First-principles data

Crystal	Space group	System	Theory	Remark	Result
unsupported 8-cation-layer (101) slab cleaved from ferroelectric o-HfO₂ (Pca21)	-	in-plane lattice biaxially strained by -3%, c is the polar axis, negative face decorated with H⁺ and positive face with OH⁻, each at 1 per 34 Å²	r²SCAN+rVV10	not checked against measurements	mean nearest-neighbor cation–anion distance in cation layer 7 from the polarization's positive face 2.098 angstrom; mean nearest-neighbor cation–anion distance in cation layer 8 from the polarization's positive face 2.054 angstrom
W	Im-3m	O trapped at a vacancy, O next to 5 W, including the vacancy's formation, O taken from O2 gas	r²SCAN+rVV10 on rescaled r²SCAN geometries	not checked against measurements	solution energy E_sol excluding zero-point energy 1.11 eV; solution energy including r2SCAN zero-point energy 1.13 eV
OH-terminated amorphous SiO₂ (4.1 OH nm⁻²)	-	reaction Ru(chd)(CO)3 → Ru(chd)(CO)2* + CO (Ru(chd)(CO)3 = tricarbonyl(1,3-cyclohexadiene)ruthenium) at a full inhibitor layer of trimethoxy(propyl)silane (bound by Si(nPr)(OMe)3 + H* → SiC5H13O2* + CH4O; 2.8 per nm²), 1.45 nm² surface unit cell, gas-phase pressure of 10 Pa	transition-state theory on rev-vdW-DF2//r²SCAN+rVV10	not checked against measurements; from a constrained structure, not a true saddle; one patch of a glass that a learned potential made; the slab has a lower form; with estimated vibrations	log k (base 10, k in s⁻¹) for the surface reaction from the adsorbed state at 250 °C -28.4
the aqueous conversion of [ZrF4(H2O)4] (dodecahedral, singlet) to [ZrF4(H2O)2] (octahedral, singlet)	-	balanced by liquid water	r²SCAN-D4/SMD//B3LYP-D4 with no outer waters	not checked against measurements	ΔG° at 25 °C -21.9 kJ/mol
Mo(N(CH3)2)3 adsorbed on Mo(321)	-	-	optB88-vdW//rev-vdW-DF2	the same calculation in rev-vdW-DF2 missed its lab check	formation energy relative to Mo(s), CH₄(g), NH₃(g) and H₂(g) 2.42 eV
gaseous InF2I	-	name: difluoroiodoindium	ωB97M-V//ωB97X-D3(BJ)	-	I 5p AO contribution to the ionized MO (vertical ionization) 95 %; √⟨r²⟩ of the orbital emptied upon vertical ionization 1.5 angstrom
ZnInGaO₄	R3m, #160	arsenic replacing indium, ordered cell, defect charge +2, defect density 1e20 cm⁻³, scattering by free carriers not included	PBEsol (partly with r²SCAN force constants) + T-matrix and Boltzmann transport	the same calculation in r2SCAN missed its lab check on dopants that give free carriers; the defect's scattering is probably a little low; the real, disordered material conducts heat much less well	average defect scattering rate of 0.5 THz phonons from the force-constant difference alone 0.019 ns⁻¹; average defect scattering rate of 1 THz phonons from the force-constant difference alone 0.25 ns⁻¹; average defect scattering rate of 1.5 THz phonons from the force-constant difference alone 1.2 ns⁻¹; average defect scattering rate of 2 THz phonons from the force-constant difference alone 5.3 ns⁻¹; average defect scattering rate of 3 THz phonons from the force-constant difference alone 45 ns⁻¹; average defect scattering rate of 4 THz phonons from the force-constant difference alone 77 ns⁻¹
monoclinic Hf₀.₅Zr₀.₅O₂, space group P21/c, doped with neodymium (18.8% of cation sites) and containing 4.69% compensating oxygen vacancies	-	relaxed lattice parameters and positions (zero stress), one Hf₁₃Zr₁₃Nd₆O₆₁ SQS, no configurational averaging	r²SCAN+rVV10	a more distorted form of the stress-free monoclinic phase is lower	Born effective charge Z* of Nd (average) 4.07 e; Born effective charge Z* of Hf (average) 5.15 e; Born effective charge Z* of Zr (average) 5.14 e; Born effective charge Z* of O (average) -2.59 e